Simulation summary

Compound	Symmetry	Method	Result
AgPd3Mg2	Cmmm	DFT (r2SCAN)	Im ε_inter at ħω = 3 eV 8.3; Im ε_inter at ħω = 5 eV 4.3
Bi2Hf4SbAs	P-3m1	DFT (r2SCAN)	Im ε_inter at ħω = 0.5 eV 53; Im ε_inter at ħω = 0.75 eV 42; Im ε_inter at ħω = 1 eV 34; Im ε_inter at ħω = 1.25 eV 27; Im ε_inter at ħω = 1.5 eV 21; Im ε_inter at ħω = 2 eV 16
PdIr2CoLa6	R3	DFT (r2SCAN)	Im ε_inter at ħω = 0.5 eV 54; Im ε_inter at ħω = 0.75 eV 38; Im ε_inter at ħω = 1 eV 36; Im ε_inter at ħω = 1.25 eV 27; Im ε_inter at ħω = 1.5 eV 24; Im ε_inter at ħω = 2 eV 16
InScY2C	P4/mmm	DFT (r2SCAN)	Im ε_inter at ħω = 3 eV 14; Im ε_inter at ħω = 5 eV 7.2
MgAg5Ga6	C2/m	DFT (r2SCAN)	Im ε_inter at ħω = 0.5 eV 138; Im ε_inter at ħω = 0.75 eV 54; Im ε_inter at ħω = 1 eV 35; Im ε_inter at ħω = 1.25 eV 26; Im ε_inter at ħω = 1.5 eV 23; Im ε_inter at ħω = 2 eV 14
nickel germanide	P6_3/mmc	DFT (r2SCAN)	Im ε_inter at ħω = 0.5 eV 22; Im ε_inter at ħω = 0.75 eV 23; Im ε_inter at ħω = 1 eV 26; Im ε_inter at ħω = 1.25 eV 16; Im ε_inter at ħω = 1.5 eV 11; Im ε_inter at ħω = 2 eV 15
Pt6FeY	P4/mmm	DFT (r2SCAN)	Im ε_inter at ħω = 3 eV 19; Im ε_inter at ħω = 5 eV 8.5
Pd2YP2	P4/nmm	DFT (r2SCAN)	Im ε_inter at ħω = 3 eV 12; Im ε_inter at ħω = 5 eV 6.6
Al2CuRh4Sc	P4/mmm	DFT (r2SCAN)	Im ε_inter at ħω = 0.5 eV 40; Im ε_inter at ħω = 0.75 eV 31; Im ε_inter at ħω = 1 eV 29; Im ε_inter at ħω = 1.25 eV 23; Im ε_inter at ħω = 1.5 eV 23; Im ε_inter at ħω = 2 eV 21
Pt5Ni4	I4/mmm	DFT (r2SCAN)	Im ε_inter at ħω = 0.5 eV 167; Im ε_inter at ħω = 0.75 eV 95; Im ε_inter at ħω = 1 eV 60; Im ε_inter at ħω = 1.25 eV 44; Im ε_inter at ħω = 1.5 eV 33; Im ε_inter at ħω = 2 eV 21
ZnRuNiTa	F-43m	DFT (r2SCAN)	Im ε_inter at ħω = 3 eV 17; Im ε_inter at ħω = 5 eV 10
BaCuZnP2	C2/m	DFT (r2SCAN)	Im ε_inter at ħω = 0.5 eV 6.6; Im ε_inter at ħω = 0.75 eV 8.2; Im ε_inter at ħω = 1 eV 10; Im ε_inter at ħω = 1.25 eV 6.6; Im ε_inter at ħω = 1.5 eV 6.4; Im ε_inter at ħω = 2 eV 5.8
RuSc2Y	P4/mmm	DFT (r2SCAN)	Im ε_inter at ħω = 0.5 eV 44; Im ε_inter at ħω = 0.75 eV 43; Im ε_inter at ħω = 1 eV 34; Im ε_inter at ħω = 1.25 eV 30; Im ε_inter at ħω = 1.5 eV 22; Im ε_inter at ħω = 2 eV 16
RuMgGe	P4/nmm	DFT (r2SCAN)	Im ε_inter at ħω = 3 eV 9.6; Im ε_inter at ħω = 5 eV 9.2
MgPd5Zn4	P4/mmm	DFT (r2SCAN)	Im ε_inter at ħω = 3 eV 8.5; Im ε_inter at ħω = 5 eV 7.2
Ag2BaKTe4	I4mm	r²SCAN+rVV10	Im ε_inter at ħω = 0.5 eV 13; Im ε_inter at ħω = 0.75 eV 3.6; Im ε_inter at ħω = 1 eV 1.7; Im ε_inter at ħω = 1.25 eV 0.92; Im ε_inter at ħω = 1.5 eV 0.94; Im ε_inter at ħω = 2 eV 0.57
IrCrTaTi	F-43m	DFT (r2SCAN)	Im ε_inter at ħω = 3 eV 23; Im ε_inter at ħω = 5 eV 14
Y6Ge2SiSe3	C2/m	r²SCAN+rVV10	Im ε_inter at ħω = 0.5 eV 15; Im ε_inter at ħω = 0.75 eV 13; Im ε_inter at ħω = 1 eV 13; Im ε_inter at ħω = 1.25 eV 13; Im ε_inter at ħω = 1.5 eV 13; Im ε_inter at ħω = 2 eV 10
Sr2Ca2Ni3C5	C2/m	DFT (r2SCAN)	Im ε_inter at ħω = 0.5 eV 6.8; Im ε_inter at ħω = 0.75 eV 13; Im ε_inter at ħω = 1 eV 15; Im ε_inter at ħω = 1.25 eV 13; Im ε_inter at ħω = 1.5 eV 11; Im ε_inter at ħω = 2 eV 7.8
Rh2Mg2Sc	Cmmm	DFT (r2SCAN)	Im ε_inter at ħω = 0.5 eV 33; Im ε_inter at ħω = 0.75 eV 45; Im ε_inter at ħω = 1 eV 46; Im ε_inter at ħω = 1.25 eV 35; Im ε_inter at ħω = 1.5 eV 23; Im ε_inter at ħω = 2 eV 12
AlBaSi	Pnma	DFT (r2SCAN)	Im ε_inter at ħω = 3 eV 12; Im ε_inter at ħω = 5 eV 6.9
Al6GaZn2	C2/m	DFT (r2SCAN)	Im ε_inter at ħω = 0.5 eV 246; Im ε_inter at ħω = 0.75 eV 145; Im ε_inter at ħω = 1 eV 93; Im ε_inter at ħω = 1.25 eV 61; Im ε_inter at ħω = 1.5 eV 46; Im ε_inter at ħω = 2 eV 19
AlPd3Y2	P6_3/mmc	DFT (r2SCAN)	Im ε_inter at ħω = 3 eV 9.7; Im ε_inter at ħω = 5 eV 6.9
titanium aluminide	Pmma	DFT (r2SCAN)	Im ε_inter at ħω = 0.5 eV 66; Im ε_inter at ħω = 0.75 eV 35; Im ε_inter at ħω = 1 eV 29; Im ε_inter at ħω = 1.25 eV 29; Im ε_inter at ħω = 1.5 eV 21; Im ε_inter at ħω = 2 eV 21
Ag3Ga	P-6m2	DFT (r2SCAN)	Im ε_inter at ħω = 0.5 eV 29; Im ε_inter at ħω = 0.75 eV 65; Im ε_inter at ħω = 1 eV 68; Im ε_inter at ħω = 1.25 eV 41; Im ε_inter at ħω = 1.5 eV 25; Im ε_inter at ħω = 2 eV 8.0
InPd2Se3	P-3m1	DFT (r2SCAN)	Im ε_inter at ħω = 0.5 eV 64; Im ε_inter at ħω = 0.75 eV 41; Im ε_inter at ħω = 1 eV 27; Im ε_inter at ħω = 1.25 eV 23; Im ε_inter at ħω = 1.5 eV 20; Im ε_inter at ħω = 2 eV 19
Co4MoHf	F-43m	DFT (r2SCAN)	Im ε_inter at ħω = 0.5 eV 66; Im ε_inter at ħω = 0.75 eV 80; Im ε_inter at ħω = 1 eV 86; Im ε_inter at ħω = 1.25 eV 53; Im ε_inter at ħω = 1.5 eV 36; Im ε_inter at ħω = 2 eV 29
Rh9Sr2B6	P6/mmm	DFT (r2SCAN)	Im ε_inter at ħω = 0.5 eV 9.1; Im ε_inter at ħω = 0.75 eV 14; Im ε_inter at ħω = 1 eV 18; Im ε_inter at ħω = 1.25 eV 26; Im ε_inter at ħω = 1.5 eV 25; Im ε_inter at ħω = 2 eV 16
ZnPd2Hf	Pmmn	DFT (r2SCAN)	Im ε_inter at ħω = 3 eV 13; Im ε_inter at ħω = 5 eV 11
Zn6CuIr5	Cmmm	DFT (r2SCAN)	Im ε_inter at ħω = 0.5 eV 85; Im ε_inter at ħω = 0.75 eV 41; Im ε_inter at ħω = 1 eV 24; Im ε_inter at ħω = 1.25 eV 19; Im ε_inter at ħω = 1.5 eV 17; Im ε_inter at ħω = 2 eV 16
BiPd2Ba2	Immm	r²SCAN+rVV10	Im ε_inter at ħω = 3 eV 9.9; Im ε_inter at ħω = 5 eV 6.7
In6IrGe2	P-62m	DFT (r2SCAN)	Im ε_inter at ħω = 0.5 eV 77; Im ε_inter at ħω = 0.75 eV 65; Im ε_inter at ħω = 1 eV 50; Im ε_inter at ħω = 1.25 eV 54; Im ε_inter at ħω = 1.5 eV 50; Im ε_inter at ħω = 2 eV 37